Hf2TaIr in P4/mmm was studied in r2SCAN (remark: without LO-TO splitting), where its top zone-centre optical mode equals 173 cm-1.

Within PBEsol, AgAlCuGaTe4 in I-4, #82 is found to have a volume of 28.3 Å³ per atom.